DFT results

copper (Fm3̄m, #225), substitutional-interstitial W-C pair (W on the Cu site), 108-site cell, d_pair = 1.90 Å, 4 host neighbors in common, CN(C–Cu) = 5
functional: r2SCAN meta-GGA
change in relaxation volume upon pair formation: 0.8 Å3
maximum host-atom displacement: 0.17 angstrom
W Bader charge: 0.82 e
minimum W-Cu distance: 2.55 angstrom
displacement of W from the ideal lattice site: 0.11 angstrom
C Bader charge: -1.09 e

aluminum (Fm3̄m, #225), substitutional-interstitial Mn-O pair (Mn on the Al site), pair at 2.06 Å in a cell of 108 lattice sites, no bridging host atoms, 3 Al in the first shell of O
functional: r2SCAN meta-GGA
change in relaxation volume upon pair formation: 3.1 Å3
maximum host-atom displacement: 0.14 angstrom
Mn Bader charge: -0.19 e
minimum Mn-Al distance: 2.66 angstrom
displacement of Mn from the ideal lattice site: 0.22 angstrom
O Bader charge: -1.76 e

copper dialuminide (I4/mcm, #140), complex formed by two interstitial nitrogen atoms, θ-phase structure, supercell of 96 sites, pair separation 4.94 Å, no shared host neighbors, 4 Al neighbors per N
functional: r2SCAN meta-GGA
change in relaxation volume upon pair formation: 0.5 Å3
maximum host-atom displacement: 0.22 angstrom
shortest N-Al interatomic distance, lower of 2 distinct values: 1.87 angstrom
minimum N–Al separation (largest of its 2 different values): 1.89 angstrom